Simulation summary

## BaInBi2 (P4/nmm)
r2SCAN+rVV10 results
electrons per atom (filled shells, Ba 5p): 6.0
band centre from the Fermi level (filled shells, Ba 5p): -14.18 eV
electrons per atom (filled shells, In 5s): 1.4
band centre from the Fermi level (filled shells, In 5s): -5.37 eV
electrons per atom (filled shells, In 5p): 1.9
electrons per atom (filled shells, Bi 6s): 1.8

## Li2ZnGeO4 (lithium zinc germanate) (Pc)
DFT-r2SCAN results
electrons per atom (filled shells, O 2p): 5.2
band centre from the valence band top (filled shells, O 2p): -1.97 eV